First-principles data

formula; symmetry; functional; result; expt.
Mn2O(PO4); C2/c; r2SCAN+U; "mass density 3.97 g/cm³; energy relative to competing phases 21 meV/atom"; -
Cr5F12; P-1; r2SCAN meta-GGA; "mass density 3.66 g/cm³; cohesive energy 4.49 eV atom⁻¹"; -
NbCuK2S4; Fddd; r2SCAN+rVV10; "mass density 2.94 g/cm³; energy relative to competing phases -5 meV/atom; cohesive energy 4.36 eV atom⁻¹"; -
MgNa2SiO4; Pc; r2SCAN meta-GGA; "mass density 2.68 g/cm³; cohesive energy 5.16 eV atom⁻¹"; -
GaZnRh4Li2; R-3m; r2SCAN meta-GGA; "mass density 9.08 g/cm³; cohesive energy 4.03 eV atom⁻¹; total density of states (TDOS) at E_F 0.83 per eV per atom"; -
B2 YIn; Pm-3m; DFT (PBE); "mass density 6.33 g/cm³; energy relative to competing phases -20 meV/atom; cohesive energy 3.76 eV atom⁻¹; total density of states (TDOS) at E_F 0.54 per eV per atom"; -
Rb3NiF6; I4/m; r2SCAN+U; mass density 3.98 g/cm³; -
AuCeRbSe3; Cmcm; r2SCAN+rVV10; "mass density 6.47 g/cm³; energy relative to competing phases -11 meV/atom; cohesive energy 4.24 eV atom⁻¹"; -
Mn2Tl7F11; Amm2; r2SCAN+U; mass density 7.67 g/cm³; -
BaCuO2; P4/mmm; r2SCAN meta-GGA; "mass density 6.41 g/cm³; energy relative to competing phases 66 meV/atom; cohesive energy 4.70 eV atom⁻¹; total density of states (TDOS) at E_F 0.09 per eV per atom"; -
GaZnIrNi; R-3m; r2SCAN meta-GGA; "mass density 12.51 g/cm³; cohesive energy 4.37 eV atom⁻¹; total density of states (TDOS) at E_F 0.41 per eV per atom"; -
NaTi2O4; Pmmn; r2SCAN+U; "mass density 3.45 g/cm³; energy relative to competing phases 51 meV/atom"; -
H6P2O5Cl2; P1; r2SCAN+D4; "mass density 1.73 g/cm³; energy relative to competing phases 77 meV/atom"; -
TlSbO3; I213; r2SCAN+rVV10; "mass density 7.94 g/cm³; energy relative to competing phases 102 meV/atom; cohesive energy 4.07 eV atom⁻¹"; -
NiBeP; F-43m; r2SCAN meta-GGA; "mass density 4.87 g/cm³; cohesive energy 4.39 eV atom⁻¹; total density of states (TDOS) at E_F 0.32 per eV per atom"; -
Tl3ScLu2; Cmmm; r2SCAN meta-GGA; "mass density 11.42 g/cm³; cohesive energy 3.48 eV atom⁻¹; total density of states (TDOS) at E_F 0.478 per eV per atom"; -
In2Ba3O4S2; Amm2; r2SCAN+rVV10; "mass density 5.08 g/cm³; energy relative to competing phases 186 meV/atom; cohesive energy 4.82 eV atom⁻¹"; -
MnNaSe2; Pm; r2SCAN+rVV10; "mass density 4.00 g/cm³; energy relative to competing phases 190 meV/atom; cohesive energy 3.32 eV atom⁻¹"; -
niobium germanium carbide MAX phase; P63/mmc; DFT (PBE); "mass density 7.76 g/cm³; energy relative to competing phases -19 meV/atom; cohesive energy 6.95 eV atom⁻¹; total density of states (TDOS) at E_F 0.43 per eV per atom"; density 7.7 g/cm³ (theoretical density from lattice parameters)
V2B2As; P63/mmc; DFT (PBE); "mass density 6.26 g/cm³; energy relative to competing phases 34 meV/atom; cohesive energy 5.91 eV atom⁻¹; total density of states (TDOS) at E_F 0.51 per eV per atom"; -
VTaSr2O6; I4/m; r2SCAN+U; mass density 6.71 g/cm³; -
lithium aluminate; Pna21; r2SCAN+rVV10; "mass density 2.75 g/cm³; energy relative to competing phases 23 meV/atom; cohesive energy 5.76 eV atom⁻¹"; density 2.685 g/cm³ (β, orthorhombic)
β-Fe2O5P; -; r2SCAN meta-GGA; "mass density 4.14 g/cm³; energy relative to competing phases -33 meV/atom; cohesive energy 5.37 eV atom⁻¹; total density of states (TDOS) at E_F 0.10 per eV per atom"; Fe2O5P (Pnma): density 4.18 g/cm³ (single crystal, direct density measurement)
indium vanadate-III; -; DFT (PBE); "mass density 4.49 g/cm³; cohesive energy 5.42 eV atom⁻¹"; InVO4 (phase not stated): density 4.61 g/cm³ (crystalline phase)
LiNi3B2; P6222; r2SCAN meta-GGA; "mass density 5.97 g/cm³; cohesive energy 5.00 eV atom⁻¹; total density of states (TDOS) at E_F 0.23 per eV per atom"; -
CdCu2O4; C2/m; r2SCAN+rVV10; "mass density 6.37 g/cm³; energy relative to competing phases 137 meV/atom; cohesive energy 3.78 eV atom⁻¹"; -
VTa2O3; Imma; DFT (PBE); "mass density 10.73 g/cm³; energy relative to competing phases 49 meV/atom; cohesive energy 7.14 eV atom⁻¹; total density of states (TDOS) at E_F 0.69 per eV per atom"; -
VRb2OCl4; P4mm; r2SCAN+U; "mass density 2.78 g/cm³; energy relative to competing phases -37 meV/atom"; -
LiBO2; Pca21; r2SCAN meta-GGA; "mass density 2.89 g/cm³; cohesive energy 5.92 eV atom⁻¹"; LiBO2 (P21/c): density 2.18 g/cm³
Mn4NCl5; C222; r2SCAN+U+rVV10; "mass density 3.05 g/cm³; energy relative to competing phases 105 meV/atom"; -
Ba3P14; P-1; r2SCAN+rVV10; "mass density 3.19 g/cm³; cohesive energy 3.87 eV atom⁻¹"; -
Rb2NaIrBr6; P-3m1; r2SCAN meta-GGA; "mass density 4.30 g/cm³; energy relative to competing phases -12 meV/atom; cohesive energy 3.10 eV atom⁻¹"; -